{"compound": "Zn2SSe", "space_group": "R3m", "system": "(0001) plane strained biaxially by -1%", "method": "DFT-LDA", "calculated energy band gap [eV]": 1.26}